the reaction Co(iPr-amd)2* → Co(iPr-amd)* + iPr-amd* on Co/Si-terminated CoSi(100), iPr-amd: N,N'-diisopropylacetamidinate by RPBE//rev-vdW-DF2 (remark: close to its periodic image, so may depend on the cell's size; may be bound too weakly, as this method favours another spin; the barrier may be far too high, as the path may not begin at the reactant's lowest pose; only an estimate, as no saddle converged) => intrinsic activation energy of the surface step, from the adsorbed reactant 1.26 eV
the third transition state in the aqueous cleavage of the In-P bond of InCl2(H2O)-PH2 (a cluster model of InP) by H3PO4, 3 further explicit waters, etchant at 1 mol/L, a path on which the metal first binds the new group; at this point: In-P breaks by B3LYP-D4/C-PCM => interatomic distance r(In-P) for the bond to the departing group 3.782 Å, magnitude of the imaginary wavenumber 49 cm⁻¹
nickel monoaluminide (NiAl) (space group #221), Fe atom occupying a Ni lattice site, rich conditions defined by equilibrium with the elemental solids or by vacancy formation energies falling to zero, other intermetallic or compound phases disregarded by RPBE on r2SCAN geometries (remark: not checked against measurements) => heat of solution of bulk iron at the Ni-rich limit 0.70 eV, heat of solution of bulk iron at the Al-rich limit -0.34 eV
InGaZnO4 quenched into the amorphous state at 270 K ps⁻¹, O atom (bonded to 3 Ga; 3.40 Å from the defect) at interstitial H (charge -1; as H on metal; nearest metals Ga at 1.6 Å, Zn at 2.5 Å, Zn at 2.8 Å, Ga at 3.1 Å and Ga at 3.2 Å) by r2SCAN (remark: not checked against measurements; a learned potential made the glass; usually not the lowest form at this charge; without the cell's charged background, about 0.2 eV higher per unit of positive charge; with the core hole its sign may differ) => initial-state O 1s core-level binding energy shift relative to the O average in the defect-free film 0.14 eV, initial-state O 1s core-level binding energy shift relative to the same atom in the defect-free structure -0.20 eV
gas-phase reaction Ru(acac)3 + H2O → Ru(OH)(acac)2 + Hacac, acac: acetylacetonato by transition-state theory on ωB97M(2)//PBE0-D3(BJ) (remark: not checked against measurements; the saddle lies below the separated products; the barrier from the reactants' complex may be much higher) => log10 of the effective first-order rate constant in s⁻¹ for 100 Pa of coreactant at 200 °C -8.2, log10 of the effective first-order rate constant in s⁻¹ for 100 Pa of coreactant at 300 °C -6.3, log10 of the effective first-order rate constant in s⁻¹ for 100 Pa of coreactant at 400 °C -5.0
As on an interfacial Si site (coincidence interface, Si-terminated CoSi2(111) / Ta-terminated WC-type TaN(0001)), solute on an Si site, 2.4 Å from the interface, 0.86 nm²/solute, 7:12 matched surface cells, rotated 10.9°, TaN strained by -2.2%/-2.2% by r2SCAN (remark: not checked against measurements; an idealized interface, with no sites tried inside the TaN) => segregation energy relative to a substitutional site in bulk CoSi2 (negative = favorable segregation) 0.07 eV
hydroxyl-covered monoclinic HfO2(001) with a bridging OH density of 7.6 × 10¹⁴ cm⁻², surface O atom (bonded to 3 Hf; 1.7 Å below the surface's top heavy atom; one of 4 alike) by HSE06 ΔSCF on r2SCAN+rVV10 geometries (remark: its lab check passed, but had no case like this) => O 1s BE (vs. E_vac, one-point calibration to experiment) 535.21 eV, O 1s CLS relative to the substrate component -0.11 eV
an S vacancy near the interface of amorphous HfO2 on monolayer WS2, 1.5 Å into the monolayer WS2 from interface 1, total charge 0, reaction: the S vacancy + H2 → 2 H on its cations by RPBE (remark: one path at one site in one model; not checked against measurements) => IS energy referenced to the separated reactants, neutral site and gas-phase H2 0.60 eV, E_TS − E(site⁰) − E(H2, gas) 1.20 eV, final-state energy relative to the isolated neutral site and gas-phase H2 0.14 eV